{"formula": "SrCaSi", "sg": "P4/nmm", "xc": "DFT-r2SCAN", "hole effective mass mh* in the (001) plane [m₀]": 0.71, "hole effective mass along the c axis [m₀]": 3.4}
{"formula": "Ba3Fe3NbSi2O14", "sg": "P321", "xc": "r²SCAN+U", "energy separation between the spin-up and spin-down valence band maxima [eV]": 0.24, "opposite-spin CBM relative to the overall CBM [eV]": 0.11}
{"formula": "monoclinic C6H4Br2O2S", "sg": "Cc, #9", "xc": "r²SCAN+rVV10", "electron effective mass [m₀]": 1.60}
{"formula": "monoclinic La2CoSi2", "sg": "C2/m, #12", "xc": "DFT-r2SCAN", "max. atomic-sphere spin moment ms [μ_B]": 1.38}
{"formula": "orthorhombic AgBiO3", "sg": "Cmmm, #65", "xc": "DFT-r2SCAN", "number of 2p electrons per oxygen atom in filled states": 4.9, "centre of gravity of the occupied O 2p states with respect to the Fermi energy [eV]": -3.62}
{"formula": "tetragonal Mn2Co2IrPdAl2", "sg": "P-4m2, #115", "xc": "DFT-r2SCAN", "N(EF) including spin-orbit coupling [per eV per atom]": 0.28}
{"formula": "orthorhombic MgCoGa", "sg": "Pmmm, #47", "xc": "DFT-r2SCAN", "wavelength at the reflectance minimum [nm]": 400, "reflectivity at the bottom of the spectral dip [%]": 41}
{"formula": "tetragonal RuAsO4", "sg": "I41md, #109", "case": "99Ru Mössbauer parameters", "xc": "DFT-r2SCAN", "Ru Mössbauer isomer shift with respect to ruthenium metal [mm/s]": -0.45, "e²qQ for Ru [mm/s]": -0.91, "Vzz(Ru) [×10²¹ V/m²]": -11.7, "asymmetry parameter η of the Ru EFG tensor": 0.74}
{"formula": "LaNiO3", "sg": "P4/mbm", "xc": "r²SCAN+U", "calculated VBM-to-CBM gap of the insulating spin channel [eV]": 2.44}
{"formula": "NaYPuBr6", "sg": "P-31c", "xc": "r²SCAN+rVV10", "electron DOS effective mass [m₀]": 2.0, "effective density of states at the conduction band edge at room temperature [per cm³]": 6.8e+19, "splitting between the lowest CB and the next like-spin CB [eV]": 0.00, "opposite-spin CB edge relative to the overall CB minimum [eV]": 0.23, "hole density-of-states effective mass [m₀]": 24, "effective density of states for holes at room temperature [per cm³]": 3e+21}
{"formula": "monoclinic MgPd8Ga2", "sg": "C2/m, #12", "xc": "DFT-r2SCAN", "bare intraband plasma frequency ħω_p [eV]": 4.67, "minimum principal-axis bare plasma energy ħω_p,min [eV]": 4.26, "plasmonic FOM (−Re ε/Im ε) at 633 nm": 0.42, "percentage of solar radiation absorbed by an opaque slab [%]": 35, "visible transmittance T_vis at a film thickness of 10 nm [%]": 27, "energy width ΔE of the hyperbolic window [eV]": 0.00}
{"formula": "hexagonal Cs4Li2BiSb", "sg": "P-6m2, #187", "xc": "r²SCAN+rVV10", "formation energy relative to the convex hull [meV/atom]": 85, "atomisation energy per atom [eV per atom]": 2.00, "theoretical density [g/cc]": 4.29, "formation enthalpy with spin-orbit coupling [eV per atom]": -0.533}
{"formula": "monoclinic In3Sn2GeTe6", "sg": "C2/m, #12", "xc": "r²SCAN+rVV10", "atomic volume [Å³/atom]": 29.7}
{"formula": "rhombohedral NaSr3CoO6", "sg": "R-3c, #167", "xc": "r²SCAN+U", "energy offset ΔE to the next same-spin valence band [eV]": 0.00}
{"formula": "cubic Ba4Bi3NiO12", "sg": "Im-3m, #229", "xc": "r²SCAN+U", "magnetic moment [μB/atom]": 0.00}
{"formula": "orthorhombic Rb2PdO2", "sg": "Immm, #71", "xc": "r²SCAN shifted to the HSE06 gap", "E_onset (direct absorption, α = 1/μm) [eV]": 3.95, "calculated absorption threshold measured from the band-gap energy [eV]": 0.94, "E_onset (direct absorption, α = 10/μm) [eV]": 4.04, "direct optical absorption coefficient α at λ = 589 nm [per μm]": 0.00, "ideal solar cell efficiency for a 0.5 μm thick absorber with direct absorption only [%]": 0.4}
{"formula": "tetragonal Ca6VO8", "sg": "I4/mmm, #139", "xc": "r²SCAN+U", "mean Bader atomic volume of calcium [Å3]": 11.8, "mean Bader atomic volume of vanadium [Å3]": 7.1, "mean Bader atomic volume of oxygen [Å3]": 16.1}
{"formula": "orthorhombic In2GeS4", "sg": "Pnma, #62", "xc": "r²SCAN shifted to the HSE06 gap", "a-axis refractive index at 589 nm": 3.15, "b-axis refractive index at 589 nm": 3.20, "real part of the refractive index for E ∥ c at 589 nm": 3.14}
{"formula": "monoclinic Na3Sr2SbO6", "sg": "C2/m, #12", "xc": "DFT-r2SCAN", "elastic stiffness constant C44 [GPa]": 22.6, "elastic stiffness constant C55 [GPa]": 33.4, "elastic stiffness constant C66 [GPa]": 48.1, "elastic stiffness constant C15 [GPa]": 5.4, "elastic stiffness constant C25 [GPa]": -14.5, "elastic stiffness constant C35 [GPa]": -10.6}
{"formula": "monoclinic Sr3NiInO6", "sg": "C2/c, #15", "xc": "r²SCAN+U", "mean Bader atomic volume of strontium [Å3]": 15.9, "mean Bader atomic volume of nickel [Å3]": 7.6, "mean Bader atomic volume of indium [Å3]": 13.0, "mean Bader atomic volume of oxygen [Å3]": 13.5}
{"formula": "tetragonal Cs2PdBr4", "sg": "P4/mmm, #123", "xc": "r²SCAN+rVV10", "energy offset between the first and second valence bands [eV]": 0.00}
{"formula": "cubic NiCr2Te4", "sg": "Fd-3m, #227", "xc": "DFT-r2SCAN", "number of 3d electrons per nickel atom in filled states": 8.9, "centre of gravity of the occupied Ni 3d states with respect to the Fermi energy [eV]": -1.54, "number of 3d electrons per chromium atom in filled states": 4.9, "centre of gravity of the occupied Cr 3d states with respect to the Fermi energy [eV]": -1.96, "number of 5s electrons per tellurium atom in filled states": 1.8, "centre of gravity of the occupied Te 5s states with respect to the Fermi energy [eV]": -11.24}
{"formula": "triclinic C17H13ClFNO3", "sg": "P-1, #2", "xc": "r²SCAN+rVV10", "formation energy relative to the convex hull [meV/atom]": 336, "atomisation energy per atom [eV per atom]": 5.08, "theoretical density [g/cc]": 1.52}
{"formula": "orthorhombic Sr3Pd2O5", "sg": "Immm, #71", "xc": "DFT-r2SCAN", "lightness (L*)": 58, "a*": -6, "CIELAB b* (+ yellow, − blue)": 7, "C*": 9}